Calculated properties

When alpha-CsPbI3 (Pm-3m) is calculated with r2SCAN+rVV10, the closest Pb–I contact distance is 3.13 Å and the closest Cs–I contact distance is 4.43 Å.